Calculated properties

the reaction CH3CH* → CH3C* + H* on Al/Sc-terminated Al3Sc(111) | harmonic transition-state theory on RPBE//rev-vdW-DF2 | log10 of the forward rate constant in s⁻¹ (200 °C): 1.4 | log10 of the forward rate constant in s⁻¹ (300 °C): 3.6 | log10 of the forward rate constant in s⁻¹ (400 °C): 5.1 | log10 of the backward rate constant in s⁻¹ (300 °C, per site at unit coverages): 8.0
splitting of chemisorbed CH$_{2}$CHC into adsorbed CH$_{2}$CC and a hydrogen adatom on Al-terminated Al$_{3}$Ti(110) | harmonic transition-state theory on RPBE//rev-vdW-DF2 | log10 of the forward rate constant in s⁻¹ (200 °C): 1.9 | log10 of the forward rate constant in s⁻¹ (300 °C): 3.9 | log10 of the forward rate constant in s⁻¹ (400 °C): 5.4 | log10 of the backward rate constant in s⁻¹ (300 °C, per site at unit coverages): 7.6
reaction of adsorbed cyclo[C(C(C)(CH$_{2}$))CCHC(CH$_{2}$)CHCH] with adsorbed O to adsorbed cyclo[C(C(C)(CH$_{2}$))CCC(CH$_{2}$)CHCH] and OH on Ru(10$\bar{1}$5) | harmonic transition-state theory on r2SCAN+rVV10//rev-vdW-DF2 (remark: the same calculation in rev-vdW-DF2 missed its lab check on barriers; a lower minimum lies just before the saddle) | log10 of the forward rate constant in s⁻¹ (200 °C, per site at unit coverages): -1.7 | log10 of the forward rate constant in s⁻¹ (300 °C, per site at unit coverages): 1.0 | log10 of the forward rate constant in s⁻¹ (400 °C, per site at unit coverages): 2.8
the reaction CHCHCHCHCHO* → CHCHCHCCHO* + H* on Ir(111) | harmonic transition-state theory on RPBE//rev-vdW-DF2 | log10 of the forward rate constant in s⁻¹ (200 °C): 9.0 | log10 of the forward rate constant in s⁻¹ (300 °C): 9.8 | log10 of the forward rate constant in s⁻¹ (400 °C): 10.4 | log10 of the backward rate constant in s⁻¹ (300 °C, per site at unit coverages): 5.7
the reaction CH3CHCH3* → CH3CCH3* + H* on Al-terminated γ-TiAl(110) | harmonic transition-state theory on optB88-vdW//rev-vdW-DF2 (remark: the same calculation in rev-vdW-DF2 missed its lab check on barriers) | log10 of the forward rate constant in s⁻¹ (200 °C): 2.3 | log10 of the forward rate constant in s⁻¹ (300 °C): 4.2 | log10 of the forward rate constant in s⁻¹ (400 °C): 5.5 | log10 of the backward rate constant in s⁻¹ (300 °C, per site at unit coverages): 4.9
the reaction Mo(CO)5* → Mo(CO)4* + CO* on Mo(110) | harmonic transition-state theory on rev-vdW-DF2 (remark: this method missed its lab check on barriers; the barrier may be too low, as DFT didn't follow the whole path) | log10 of the forward rate constant in s⁻¹ (200 °C): 10.2 | log10 of the forward rate constant in s⁻¹ (300 °C): 10.6 | log10 of the forward rate constant in s⁻¹ (400 °C): 10.9 | log10 of the backward rate constant in s⁻¹ (300 °C, per site at unit coverages): 6.6
the reaction cyclo[CCCHCHCH]* → CCHCHCHC* on Al/Ir-terminated IrAl(110) | harmonic transition-state theory on optB88-vdW//rev-vdW-DF2 (remark: the same calculation in rev-vdW-DF2 missed its lab check on barriers; the barrier may be too low, as DFT didn't follow the whole path) | log10 of the forward rate constant in s⁻¹ (200 °C): 4.8 | log10 of the forward rate constant in s⁻¹ (300 °C): 6.2 | log10 of the forward rate constant in s⁻¹ (400 °C): 7.2 | log10 of the backward rate constant in s⁻¹ (300 °C): 3.9
the reaction W(CO)4* → W(CO)3* + CO* on W(110) | harmonic transition-state theory on optB88-vdW//rev-vdW-DF2 (remark: the same calculation in rev-vdW-DF2 missed its lab check on barriers; the barrier may be far too high, as the path may not begin at the reactant's lowest pose) | log10 of the forward rate constant in s⁻¹ (200 °C): 5.8 | log10 of the forward rate constant in s⁻¹ (300 °C): 7.0 | log10 of the forward rate constant in s⁻¹ (400 °C): 7.9 | log10 of the backward rate constant in s⁻¹ (300 °C, per site at unit coverages): 8.7
bond scission in adsorbed N$_{2}$H$_{4}$ to give 2 NH$_{2}$* on the Hf/N-terminated surface of HfN(100) | harmonic transition-state theory on RPBE//rev-vdW-DF2 (remark: the program warned about an electronic state) | log10 of the forward rate constant in s⁻¹ (200 °C): 11.8 | log10 of the forward rate constant in s⁻¹ (300 °C): 12.1 | log10 of the forward rate constant in s⁻¹ (400 °C): 12.3 | log10 of the backward rate constant in s⁻¹ (300 °C, per site at unit coverages): -13.2 | log10 of the reaction probability per collision from the gas (300 °C): -0.4
bond scission of adsorbed (CH3)2NNH2 that gives CH3N(CH2)NH2* and H* on rhodium (111) | harmonic transition-state theory on RPBE//rev-vdW-DF2 | log10 of the forward rate constant in s⁻¹ (200 °C): 4.9 | log10 of the forward rate constant in s⁻¹ (300 °C): 6.2 | log10 of the forward rate constant in s⁻¹ (400 °C): 7.2 | log10 of the backward rate constant in s⁻¹ (300 °C, per site at unit coverages): 4.9 | log10 of the reaction probability per collision from the gas (300 °C): -9.2
SiF$_{2}$* → SiF* + F* on Si-terminated C54-TiSi$_{2}$(111) (17.6 preadsorbed Si/nm²), 1.36 nm² cell | harmonic transition-state theory on r2SCAN+rVV10//rev-vdW-DF2 (remark: the same calculation in rev-vdW-DF2 missed its lab check on clean surfaces' barriers; the surface itself rearranges; the layer rearranges into a lower form than its reference; the layer has a lower arrangement that the search missed; the barrier may be far too high, as the path may not begin at the reactant's lowest pose; the search may have missed a lower arrangement of the layer) | log10 of the forward rate constant in s⁻¹ (200 °C): -3.7 | log10 of the forward rate constant in s⁻¹ (300 °C): -0.8 | log10 of the forward rate constant in s⁻¹ (400 °C): 1.2 | log10 of the backward rate constant in s⁻¹ (300 °C, per site at unit coverages): 1.2
IrCl(ad) → Ir(ad) + Cl(ad) on IrSi(011) (Si termination, b < a < c) | harmonic transition-state theory on r2SCAN+rVV10//rev-vdW-DF2 (remark: the same calculation in rev-vdW-DF2 missed its lab check on barriers) | log10 of the forward rate constant in s⁻¹ (200 °C): 8.3 | log10 of the forward rate constant in s⁻¹ (300 °C): 9.0 | log10 of the forward rate constant in s⁻¹ (400 °C): 9.5 | log10 of the backward rate constant in s⁻¹ (300 °C, per site at unit coverages): 9.7
CHCCHO* + O* -> CHCCO* + OH* on Cu (111) | harmonic transition-state theory on r2SCAN+rVV10//rev-vdW-DF2 (remark: the same calculation in rev-vdW-DF2 missed its lab check on barriers) | log10 of the forward rate constant in s⁻¹ (200 °C, per site at unit coverages): 2.4 | log10 of the forward rate constant in s⁻¹ (300 °C, per site at unit coverages): 4.4 | log10 of the forward rate constant in s⁻¹ (400 °C, per site at unit coverages): 5.8 | log10 of the backward rate constant in s⁻¹ (300 °C, per site at unit coverages): 1.9
elementary step CCHCHCHCC* → CHCHCHCC* + C* on the Mo/N termination of β-Mo$_{2}$N(001) | harmonic transition-state theory on optB88-vdW//rev-vdW-DF2 (remark: the same calculation in rev-vdW-DF2 missed its lab check on barriers) | log10 of the forward rate constant in s⁻¹ (200 °C): 2.8 | log10 of the forward rate constant in s⁻¹ (300 °C): 4.4 | log10 of the forward rate constant in s⁻¹ (400 °C): 5.6 | log10 of the backward rate constant in s⁻¹ (300 °C, per site at unit coverages): -0.8
the reaction CH3CH* → CH3C* + H* on Mo/Si-terminated tetragonal MoSi2(110) | harmonic transition-state theory on r2SCAN+rVV10//rev-vdW-DF2 (remark: the same calculation in rev-vdW-DF2 missed its lab check on barriers) | log10 of the forward rate constant in s⁻¹ (200 °C): 12.1 | log10 of the forward rate constant in s⁻¹ (300 °C): 12.3 | log10 of the forward rate constant in s⁻¹ (400 °C): 12.5 | log10 of the backward rate constant in s⁻¹ (300 °C, per site at unit coverages): 6.4
decomposition of adsorbed cyclo[CH$_{2}$CH$_{2}$CH$_{2}$CHCHCH] to adsorbed 1,3-cyclohexadiene and adsorbed H on Ni(111), chd: 1,3-cyclohexadiene | harmonic transition-state theory on rev-vdW-DF2 (remark: this method missed its lab check on barriers) | log10 of the forward rate constant in s⁻¹ (200 °C): 8.6 | log10 of the forward rate constant in s⁻¹ (300 °C): 9.4 | log10 of the forward rate constant in s⁻¹ (400 °C): 10.0 | log10 of the backward rate constant in s⁻¹ (300 °C, per site at unit coverages): 7.4